Calculated properties

compound & symmetry & system & theory & remark & result \\
\hline
Ga$_{5}$PSb$_{4}$ & Imm2 & (100) slab, 8.5 Å film & PET-OMat-S+D3(BJ) (machine-learned potential) & - & surface formation energy 0.7 J/m² \\
SnMo$_{6}$Se$_{8}$ & R$\bar{3}$ & neutral molybdenum self-interstitial, 30-atom cell & OFR2 & doubtful: the average over energy may be far from the value at the Fermi level itself, and can even change the other way & near-Fermi-level density of states (DOS, window half-width ≈ 0.4 eV) 0.330 states/eV per atom \\
GaInSe$_{3}$ & P2$_{1}$/m & - & LDA & - & hole effective mass (harmonic mean over directions) 0.573 m₀ \\
CrAsSe & P213 & - & PBEsol & - & net magnetization 1.0 μB/atom \\
ZrI$_{2}$Cl & Amm2 & substitutional sulfur on the iodine site (site 2 of 3), 1 in 16 & r2SCAN+SOC & doubtful: it includes the strain energy of another functional's geometry & substitution energy E$_{sub}$ -0.6 eV \\
Zn$_{3}$MgSe$_{3}$Te & P3m1 & substitutional antimony on the tellurium site, 1 in 4 & r2SCAN+D4 & doubtful: it includes the strain energy of another functional's geometry & substitution energy E$_{sub}$ 1.5 eV \\
Ga$_{5}$Ru$_{6}$Ta & Cmmm & (010) slab, 6.4 Å film & rMS-RPBEl & - & work function φ 4.4 eV \\
radium difluoride (RaF$_{2}$) & Fm$\bar{3}$m & - & PET-MAD-S 1.6 (machine-learned potential) & - & polycrystalline longitudinal sound velocity 3.516 km s⁻¹; S-wave velocity of the polycrystalline material 1.755 km s⁻¹; Debye temperature from elastic constants 207.7 K \\